formula, symmetry, method, formation energy [eV/atom]
NbTaNa2O6, R3, DFT (PBEsol), -2.60